Computed values

(0001)-oriented fluorinated α-Al2O3 with a bridging-F coverage of 15.3 nm⁻², recoil ejection of O from the surface, θ = 25° from the outward normal, φ random over open azimuths, O with 4 O-Al surface bonds sitting 2.07 Å beneath the highest atom, 1.37 nm² cell, T = 0 K by RPBE on r²SCAN geometries (remark: not checked against measurements) => unrelaxed removal energy of neutral O (all atoms fixed) 9.33 eV
*CH3Cl → *CH3 + *Cl on Mo5Si3(110) (Si-terminated) by rev-vdW-DF2 => TS C···Cl distance (bond cleavage) 2.52 Å, modulus of the imaginary harmonic frequency of the transition structure on a rigid slab 185 cm^-1, net Bader charge of the adsorbate at the transition state -0.39 e, ZPVE correction to the forward barrier height -0.11 eV
the reaction NH3* → NH2* + H* on Mo(110) precovered with 6.2 I per nm², 1.12 nm² cell by optB88-vdW//rev-vdW-DF2 (remark: not checked against measurements) => ΔE of reaction with adsorbates at infinite separation -0.53 eV
(2×1)-reconstructed Si0.5Ge0.5(100) surface with each dimer atom terminated by one hydrogen atom, etch step (*Si)GeF3 + HF(g) → *SiH + GeF4(g) (HF breaking the last Ge-Si back bond; once the site has reacted with 2 HF), Ge site with initial Ge-F bond lengths of 1.73, 1.75 and 1.75 Å and Ge-Si of 2.39 Å, cleavage of the 2.39 Å bond, 1.22 nm² surface cell by HSE06-D3(BJ)//r²SCAN+rVV10 with a ωB97M-V cluster correction (remark: r2SCAN+rVV10 missed its lab check on barriers; may include the relief of strain in an etched pit; one random arrangement of the alloy) => reverse barrier from the adsorbed products 2.15 eV
amorphous InGaZnO_x (In/Ga/Zn molar ratio 2/1/3), O atom (bonded to 1 In and 3 Zn; 2.86 Å from the defect) at an O vacancy (charge +2; the missing O was bonded to 1 In, 1 Ga and 2 Zn; nearest metals Zn at 2.1 Å, Zn at 2.3 Å, In at 2.4 Å, Ga at 2.4 Å and Zn at 3.3 Å) by LAK on r²SCAN geometries (remark: such values missed their lab check; a learned potential made the glass) => ¹⁷O quadrupole coupling C_Q (eQV_zz/h) 2.22 MHz
ZB gallium arsenide, antisite Ga on the As sublattice adjacent to a Si atom occupying an As lattice site, charge 0, spin 1/2, about C1 symmetry, nucleus: Ga with 3 As at 2.42 to 2.49 Å and 1 Ga at 2.50 Å, 2.5 Å from the atom with the most spin by DD-PBE0 on HSE06 geometries (remark: sensitive to the k-mesh; the isotropic part lacks core polarization) => Fermi contact term for ⁶⁹Ga 154 MHz, axial hyperfine coupling constant b of ⁶⁹Ga (with A∥ = a + 2b) 27.9 MHz
low-density a-InGaZnO4 (ρ = 5.24 g/cm³), O atom (neighbours Ga at 1.81 Å (which has 4 O), Zn at 2.01 Å (4 O), In at 2.08 Å (5 O)), melt-quench model no. 8, without defects, 1 eV smearing, energy calibration from the experimental ZnO peak position by r²SCAN with a full core hole (remark: not checked against measurements; a learned potential made the glass) => peak absorption cross section at the oxygen K edge (1st peak out of 5) 1.03 Mb, O K-edge XAS peak cross-section (peak 2 of 5) 0.76 Mb, σ_peak (O K-edge XAS, peak 3 of 5) 0.70 Mb, σ_abs at the 4th of 5 O K-edge maxima 0.51 Mb, σ_abs at the 5th of 5 O K-edge maxima 0.41 Mb
single Sn-for-Si substitution 2.6 Å under the mixed Si–Ti termination of Ti5Si3(0001) by RPBE on rescaled rev-vdW-DF2 geometries (remark: the same calculation in rev-vdW-DF2 missed its lab check on pure metals) => formation energy of substitutional Sn on the Si site (relative to bulk solid α-Sn and Si) 1.56 eV, segregation energy relative to the equivalent site 5.1 Å below the surface (negative if this site is favored) -0.03 eV
Al(CH3)2Cl + Br → Al(CH2)(CH3)Cl + HBr abstraction transition state in the gas phase, doublet-state reaction by ωB97X-D3(BJ) => imaginary frequency magnitude 218 cm^-1, additional inter-reactant Al–Br bond distance 2.81 Å, order of the additional aluminum-bromine bond between the two reacting species from Mayer analysis 0.30, net Hirshfeld charge on the first reactant moiety -0.03 e, spin density summed over the first reactant's atoms 0.89
reactant complex of the gas-phase oxidative addition Rh(EtCp)(CO) + HI → RhH(EtCp)I(CO), S = 0 by r²SCAN-D4//ωB97X-D3(BJ) (remark: not checked against measurements) => H(298 K) − ΣH(free reactants, 298 K) -102.9 kJ/mol
amorphous SiO2 surface model (OH coverage = 4.1 nm⁻²), band of the symmetric Si-O stretch of OH bonded to Si (one mode per cell) at the reacting site before the step O-H* + (O)2Hf(NEtMe)2* → (O)3Hf(NEtMe)* + HNEtMe (earlier: Hf(NEtMe)4 binds at O-H and loses NEtMe as HNEtMe, then the grafted group loses NEtMe as HNEtMe to another O-H), slab model with a cell area of 1.5 nm² by GGA-PBEsol (remark: one small patch, and a learned potential made the glass) => average interatomic distance in the bonds that stretch 1.631 Å
the aqueous cleavage of the Ge-Ge bond of Ge(OH)2-Ge on an edge of a ten-atom cage cut from germanium and capped with H, as on a (100) face (a cluster model of germanium) by HF2⁻, 3 further explicit waters, etchant at 1 mol/L, associative path by ωB97M-V/C-PCM//B3LYP-D4 (remark: this method missed its lab check; the change with temperature is unreliable; ωB97M-V's barriers for Ge and SiGe are far above those from measured etch rates) => log10 of the per-bond transition state theory rate in s⁻¹ at 80 °C in 1 M etchant -5.5
NiCl2 at Ni-terminated Ni2Si(100) (δ phase, b < a < c axis convention) precovered by 5.7 I per nm², periodic surface cell of 1.05 square nanometres by RPBE//rev-vdW-DF2 (remark: the same calculation in rev-vdW-DF2 missed its lab check on clean surfaces; it may split as it lands) => adsorption energy E_ads (negative = bound) -1.69 eV, change in adsorbate binding energy from the clean surface (positive = weakened, negative = strengthened) 1.06 eV
bare Au(111), ordered monolayer of the phosphonic acid C6H7O3P (R-PO(OH)2 → RPO3* + H2, R = phenyl) by BEEF-vdW on rev-vdW-DF2 geometries (remark: this kind of calculation missed its lab check; without the herringbone reconstruction) => packing density with the lowest energy per molecule among 3.43, 3.92 and 4.58 3.43 molecules/nm²
splitting of surface-bound CH3OH into surface-bound CH2OH and one hydrogen adatom on ruthenium (0001) precovered with methylcyclopentadienyl at an areal density of 1.9 nm⁻², periodic surface cell of 1.59 square nanometres by RPBE//rev-vdW-DF2 (remark: any barrier to entering the layer is left out) => ETS − E(gas-phase reactant) 0.95 eV
In-doped Zn2SnO4 (P4122) with 3.12% of the Zn sites substituted (7.7×10²⁰ cm⁻³), ordered array of neutral impurities, 6 nearest-neighbor O, pure host's r2SCAN lattice, local symmetry 2, spin-orbit coupling neglected by r²SCAN (remark: not checked against measurements; another form is close in energy, and other methods may prefer it) => penetration of the Fermi level into the rigid conduction band of the undoped host filled with as many electrons 0.966 eV, g(EF) of the undoped host in the rigid-band model at equal electron concentration 1.5e+21 per eV per cm³
F-43m phase of GaP with Sn-for-Ga substitution at 6.25% of the Ga positions (doping level 1.5×10²¹ cm⁻³), periodic dopants in the neutral charge state, lattice vectors of the r2SCAN-relaxed undoped host, spin-orbit effects omitted by LAK on r²SCAN geometries (remark: the same calculation in HSE06 missed its lab check; the sampled k-points may miss some valleys) => Fermi level relative to the valence band maximum 2.460 eV, optical m* for n-type carriers 0.441 m₀, unscreened plasma energy ħω_p 2.20 eV
4H-silicon carbide, Ta atom occupying a Si lattice site, 4H polytype, charge -1, spin 1, on the quasi-cubic site of Si, about C3v symmetry, nucleus: Si with 4 C at 1.88 to 1.90 Å, 4.54 Å from the atom with the most spin, mean of 3 alike by r²SCAN on HSE06 geometries => net spin within the atom's Voronoi cell 0.002 electrons
Ge(110), H-capped at every top Ge atom, with Br in place of 6.6 H per nm², reaction H(surface) + 1/2 Br2(g) → Br(surface) + 1/2 H2(g), in-plane supercell area: 1.36 nm2 by RPBE//r²SCAN+rVV10 (remark: r2SCAN+rVV10 missed its lab check on metals) => ΔEr averaged over coverage from 0 to this value -0.85 eV
F/Si(100) at a coverage of 13.5 atoms/nm² (starting from the clean p(2×2) buckled-dimer surface), one impact of a neutral 25 eV Cl atom, along the normal, aimed 0.1 Å from the highest Si atom, closest distance of the line 1.30 Å to F 0.8 Å above the top and 1.50 Å to F 0.6 Å above the top, with the slab at 0 K, depths taken from the host's highest atom, positive beneath, negative above by r²SCAN molecular dynamics (remark: one trajectory, not a mean) => kinetic energy (KE) of the substrate atoms at a simulation time of 58 fs 14.40 eV, kinetic energy (KE) of the substrate atoms at a simulation time of 99.3 fs 7.92 eV, kinetic energy (KE) of the substrate atoms at a simulation time of 140.2 fs 8.20 eV, kinetic energy (KE) of the substrate atoms at a simulation time of 182 fs 9.30 eV, kinetic energy (KE) of the substrate atoms at a simulation time of 263.6 fs 9.37 eV, kinetic energy (KE) of the substrate atoms at a simulation time of 303.8 fs 10.06 eV
trigonal tin disulfide (SnS2) (P-3m1, trigonal), (10-10) surface, 1T polytype, sulfur-terminated on both sides, 15.9 Å slab relaxed in a 1×1 cell, cut across a 1.06 Å interplanar gap, Sn atom 1.36 Å below the outermost atom by r²SCAN+rVV10 => vertical shift from the bulk lattice site (positive towards the vacuum) -0.04 Å, lateral displacement relative to the bulk-terminated position 0.29 Å, Bader charge 1.60 e, closest Sn-S contact 2.455 Å
C-type yttria, N atom occupying an O lattice site adjacent to a missing Y atom, charge +2, C1 symmetry, local vibrational mode: the 2nd highest of 3, an asymmetric O-N-O stretch by HSE06 at r²SCAN's lattice (remark: its lab check passed, but had no case like this) => harmonic wavenumber 1338 cm^-1
amorphous InGaZnO_x (In/Ga/Zn molar ratio 1/4/1), O atom (bonded to 1 In and 2 Ga; 1.96 Å from the defect) at interstitial H (charge +1; as a hydroxyl; nearest metals Ga at 2.4 Å, Zn at 2.5 Å, Ga at 3.1 Å, Ga at 3.2 Å and Ga at 3.3 Å) by LAK on r²SCAN geometries (remark: such values missed their lab check; a learned potential made the glass; includes a lasting rearrangement of the glass) => ¹⁷O quadrupole coupling C_Q (eQV_zz/h) -3.48 MHz
amorphous InGaZnO_x (In/Ga/Zn molar ratio 10/1/1), In atom (bonded to 6 O; 3.89 Å from the defect) at interstitial H (charge -1; as a hydroxyl; nearest metals Ga at 2.5 Å, In at 2.7 Å, In at 2.9 Å, In at 2.9 Å and In at 2.9 Å) by r²SCAN (remark: such values missed their lab check, which had only other elements; a learned potential made the glass; metals trap two of the electrons, and in HSE06 such forms are almost never as stable as charge +1) => ¹¹⁵In quadrupolar coupling constant C_Q -152 MHz, EFG asymmetry parameter η 0.78